* bare TiN(100), bis(ethylcyclopentadienyl)ruthenium adsorbed on a full inhibitor layer of acetylacetone (enol) (bound by Hacac → C5H7O2* + ½ H2; 3.4 per nm²), 1.78 nm² cell, gas at 10 Pa: transition-state theory on optB88-vdW//r²SCAN+rVV10 (remark: not checked against measurements; its electronic state is in doubt; with estimated vibrations) log10 of the equilibrium fractional coverage by the intact molecule, ignoring reactions (250 °C) -7.7
* bare Ru(0001) surface, RuO4 adsorbed on a full inhibitor layer of 3-hexyne (bound by hexyne → C6H9* + ½ H2; 3.2 per nm²), less one molecule per cell,, 1.57 nm² cell, gas at 10 Pa: transition-state theory on r²SCAN+rVV10 (remark: not checked against measurements; with estimated vibrations) log10 of the equilibrium fractional coverage by the intact molecule, ignoring reactions (250 °C) 0.0
* bare W(110) surface, tetrakis(dimethylamido)hafnium adsorbed on a full inhibitor layer of CF3COOH (bound by CF3COOH → C2OF3* + O* + ½ H2; 3.4 per nm²), 1.48 nm² cell, gas at 10 Pa: transition-state theory on rev-vdW-DF2//r²SCAN+rVV10 (remark: not checked against measurements; the adsorbed precursor is ionized, so this holds only at about one per cell; with estimated vibrations) log10 of the equilibrium fractional coverage by the intact molecule, ignoring reactions (250 °C) -5.5
* amorphous HfO2 with 6.7 OH per nm², tricarbonyl(trimethylenemethane)ruthenium adsorbed on a full inhibitor layer of acetylacetone (enol) (bound by Hacac + OH* → C5H7O2* + H2O; 3.3 per nm²), less one molecule per cell,, 1.19 nm² cell, gas at 10 Pa: transition-state theory on rev-vdW-DF2//r²SCAN+rVV10 (remark: not checked against measurements; one patch of a glass that a learned potential made; with estimated vibrations) log10 of the equilibrium fractional coverage by the intact molecule, ignoring reactions (250 °C) -10.4
* amorphous Si3N4 with 4.3 NH2 and 4.3 NH per nm², hydridodimethylaluminium adsorbed, 1.16 nm² cell, gas at 10 Pa: transition-state theory on rev-vdW-DF2//r²SCAN+rVV10 (remark: not checked against measurements; one patch of a glass that a learned potential made; the slab has a lower form) log10 of the equilibrium fractional coverage by the intact molecule, ignoring reactions (250 °C) -0.1
* a-SiO2 (4.1 OH/nm²), isopropoxodimethylaluminium adsorbed on a full inhibitor layer of acetic acid (bound by AcOH + OH* → C2H3O2* + H2O; 3.4 per nm²), less one molecule per cell,, 1.45 nm² cell, gas at 10 Pa: transition-state theory on r²SCAN+rVV10 (remark: not checked against measurements; one patch of a glass that a learned potential made; the slab has a lower form; with estimated vibrations) log10 of the equilibrium fractional coverage by the intact molecule, ignoring reactions (250 °C) -2.4
* bare Cu(111) surface, H2O adsorbed on a full inhibitor layer of acetylacetone (enol) (bound by Hacac → C5H7O2* + ½ H2; 2.7 per nm²), 1.48 nm² cell, gas at 10 Pa: transition-state theory on r²SCAN+rVV10 (remark: this method missed its lab check on layers' densities and losses; includes a rearrangement of the surface) log10 of the equilibrium fractional coverage by the intact molecule, ignoring reactions (250 °C) -5.8
* a-Al2O3 (7.2 OH/nm²), trimethylaluminium adsorbed on a full inhibitor layer of aniline (bound by aniline + OH* → C6H6N* + H2O; 4.5 per nm²), less one molecule per cell,, 1.11 nm² cell, gas at 10 Pa: transition-state theory on rev-vdW-DF2//r²SCAN+rVV10 (remark: not checked against measurements; one patch of a glass that a learned potential made; the slab has a lower form; with estimated vibrations) log10 of the equilibrium fractional coverage by the intact molecule, ignoring reactions (250 °C) -4.4